| Formula | Space group | Functional | Remark | ΔE_mix vs. P4/mmm Ti3NbPd2 and P4/mmm Ti3NbPt2 [meV/atom] |
|---|---|---|---|---|
| PtPd3Nb2Ti6 | No. 107 | optB88-vdW | doubtful: it includes the strain energy of another functional's geometry | -7.479 |